DFT results

Lu$_3$Pd$_6$Ag$_2$Au (C2/m) | MS-B86bl (remark: doubtful: it includes the strain energy of another functional's geometry) | alloy formation enthalpy from the P4/mmm parent compounds LuPd$_2$Ag and LuPd$_2$Au -1.632 meV atom⁻¹